Calculations on an O atom (bonded to 1 Nb at 1.98 Å and 3 Ru at 2.14 to 2.20 Å; bonded to the added Nb; 1.5 Å outside the electrode's outer plane) at Nb on Si's site (2.5 Å into the amorphous SiO2 from the electrode's outer plane) in a stack of Ru(0001)/a-SiO2/Ru(0001) stack with 1.1 extra O atoms per nm² with LAK ΔSCF on r²SCAN geometries (remark: atoms' shifts narrowly missed their lab check; one small model of the interface) yield an E_B(O 1s, with defect) − E_B(O 1s, same atom without defect) of -0.08 eV.
Calculations on anti-site disordering in Al2La (space group Fd-3m) (chemical long-range order 0.01 on a scale from 0 for random to 1 for ordered) with PBEsol (remark: the lattice partly rebuilt itself on relaxing; a cell changed shape, which a film might not allow; not fully relaxed) yield a density of states at the Fermi level of 0.63 states/(eV atom) and an E − E_perfect per atom of 0.254 eV atom⁻¹.
With PW6B95-D3(BJ)//ωB97X-D3(BJ), we obtain for the gas-phase reaction MoBr4 + HCl → MoBr3Cl + HBr (remark: the same calculation in ωB97M-V missed its lab check on transition metals' reaction enthalpies) a ΔH of reaction at 298 K of 8.5 kJ/mol.
Calculations on gaseous AlMe(NHtBu) (name: (tert-butylamido)(methyl)aluminium) with binary-encounter-Bethe (BEB) theory on G0W0 levels//ωB97X-D3(BJ) (remark: not checked against measurements) yield a Maxwellian electron-impact ionization rate coefficient at T_e = 2 eV of 9.6e-16 m³/s, a Maxwellian electron-impact ionization rate coefficient at T_e = 3 eV of 6e-15 m³/s, a Maxwellian electron-impact ionization rate coefficient at T_e = 5 eV of 3.3e-14 m³/s and a Maxwellian electron-impact ionization rate coefficient at T_e = 10 eV of 1.6e-13 m³/s.